Simulation summary

Compound, Space group, Case, Theory, Result
La2FeZnC, P4/mmm, "Ga_Zn, 25% Ga-doped", r²SCAN, lattice constant a 5.388 Å; lattice constant c 3.705 Å; change in volume per atom 2.916 %
Mg5Zn2O7, Immm, -, HSE06, lattice constant a 2.989 Å; lattice constant b 4.220 Å; lattice constant c 20.91 Å
HfTi5Nb2N8, I4/mmm, "vanadium substituting for Ti (site 1 of 2), substituted fraction x = 1/10", PBEsol, lattice constant a 6.066 Å; lattice constant c 8.579 Å; mean distance from the doped site to its 6 nearest neighbours 2.140 Å; change in volume per atom -0.468 %
YIrAsO, P4/nmm, "Rh_Ir, substituted fraction x = 1/8", r²SCAN, lattice constant a 4.004 Å; lattice constant c 8.154 Å; mean distance from the doped site to its 4 nearest neighbours 2.450 Å; change in volume per atom -0.047 %